DFT results

Ga$_6$PNAs$_3$Sb (No. 1), Si at the As position (site 3 of 3), site fraction 1/12
functional: r2SCAN
density of states within about 0.4 eV of the Fermi level: 0.083 states/eV per atom